Computed values

We ran r2SCAN+rVV10 on Sn4Se3I2 (space group P-3m1) and found that its crystal density is 5.74 g/cc, its decomposition energy (negative if stable) is 38 meV/atom and its E_coh is 3.22 eV per atom.
When tetragonal ordered Sr0.5Ca0.5SiP2 (space group I-4) is calculated with r2SCAN+rVV10, the atomic volume is 22 A^3/atom.
We ran r2SCAN on orthorhombic AuRhTh2 (space group Amm2) and found that its total magnetic moment per atom is 0.0 μB/atom.
We ran PET-OMat, Reuss's bound at 300 K (on a structure that the potential relaxed and DFT didn't) on DyTaN2 (space group P63/mmc) and found that its bulk modulus in the Reuss approximation at 300 K computed with a machine-learned force field is 230 GPa.
When Ba3Sr2CaO6 (space group Pmm2) is calculated with r2SCAN, the total magnetic moment per atom is 0.0 μB/atom.
We ran r2SCAN+rVV10 with independent particles and r2SCAN+rVV10's gap, where absorption reaches 1 per μm on orthorhombic AgAsK2 (space group Cmcm) (remark: by direct transitions alone, 0.36 eV above the indirect gap) and found that its absorption onset (α = 1 μm⁻¹) is 1.83 eV.
When SrPdP (space group P63/mmc) is calculated with r2SCAN+rVV10, the spectral width of the transparent region above the lowest plasmon frequency is 0.00 eV, the width of the photon-energy range with indefinite permittivity is 0.47 eV, the C* value in CIELAB colour space is 7, the color coordinate L* is 76, the red–green coordinate a* is 2 and the CIELAB b* is 7.
We ran r2SCAN+rVV10 on trigonal AlO3Sb (space group P-31m) and found that its atomic volume is 18 A^3/atom.
When K2Ga2As2O7 (space group P-3m1) is calculated with DD-RSH-CAM with spin-orbit coupling, the computed DD-RSH-CAM minimum direct gap minus fundamental gap is 0.16 eV.
When rhombohedral AgInSe2 (space group R-3m) is calculated with linear response in PBEsol, the λ_e-ph is 0.79.
When cubic BeRu2Si (space group Fm-3m) is calculated with r2SCAN, the logarithmic moment ω_log of the Eliashberg spectral function at the r2SCAN level is 22.3 meV, the intrinsic London penetration depth calculated with r²SCAN is 29 nm, the coherence length ξ of the defect-free superconductor calculated with the r2SCAN functional is 721 nm, the superconducting gap variation over the Fermi surface (r2SCAN) is 72 % and the twice the first moment of the Eliashberg function α²F(ω) in r2SCAN is 324 meV².
We ran r2SCAN+rVV10 on orthorhombic AlCY (space group Cmcm) and found that its E_f is -0.5 eV per atom.